* bare (100) face of TiN, reaction SiMe3(OMe) → C4H11OSi* + H* (by C-H scission, on the surface's metal atoms; SiMe3(OMe) = methoxytrimethylsilane), 1.16 nm² supercell: r2SCAN+rVV10 Bader charge of the reacting Ti atom at the transition state 1.84 e, Bader charge of the reacting C atom at the transition state -1.10 e, Bader charge of the reacting H atom at the transition state -0.18 e